Calculated properties

compound	symmetry	functional	result
tetragonal Ti₄MoIn₃	P4/mmm	r²SCAN	net magnetic moment 0.00 μB/atom
tetragonal Sc₂Rh₅B₂Sb	P4/mbm	r²SCAN	unscreened plasma energy of free electrons 3.70 eV; least unscreened plasma energy over polarisations 2.04 eV; lowest plasmon 13.13 eV; sunlight absorbed by an opaque piece 47 %; daylight through a 10 nm film 25 %; width of hyperbolic range 0.00 eV
Heusler LiAg2In	Fm-3m	r²SCAN	states at the Fermi level 0.27 per eV per atom
cubic PdSn₂	Fm3̄m	r²SCAN	shear modulus 24.4 GPa; Young's modulus 67.3 GPa; Poisson ratio 0.38; density 8.39 g/cm³; hydrostatic bulk modulus 90.5 GPa; universal anisotropy index 0.00